We ran r²SCAN on Mn4AlGe (Pmc21) (remark: metallic, and in good metals electrons carry most of the heat) and found that its bulk over shear modulus is 1.33, its longitudinal sound speed is 5.10 km/s, its transverse sound speed is 3.12 km/s, its mean sound speed is 3.45 km/s, its Debye temperature is 424 K and its minimum lattice thermal conductivity is 1.1 W/(m K).
We ran r²SCAN on rhombohedral Nd5Fe2B6 (R-3m, No. 166) (remark: metallic, and in good metals electrons carry most of the heat) and found that its bulk over shear modulus is 1.26, its longitudinal sound speed is 4.76 km/s, its transverse sound speed is 2.95 km/s, its mean sound speed is 3.26 km/s, its Debye temperature is 381 K and its minimum lattice thermal conductivity is 0.92 W/(m K).
We ran r²SCAN on rhombohedral LaYMg17 (R3m, No. 160) (remark: metallic, and in good metals electrons carry most of the heat) and found that its bulk over shear modulus is 1.29, its longitudinal sound speed is 5.98 km/s, its transverse sound speed is 3.69 km/s, its mean sound speed is 4.07 km/s, its Debye temperature is 418 K and its minimum lattice thermal conductivity is 0.89 W/(m K).
We ran r2SCAN+U on trigonal Cu2CoCrO4 (P-3m1, No. 164) and found that its bulk over shear modulus is 2.65, its longitudinal sound speed is 6.73 km/s, its transverse sound speed is 3.37 km/s, its mean sound speed is 3.78 km/s, its Debye temperature is 517 K and its minimum lattice thermal conductivity is 1.6 W/(m K).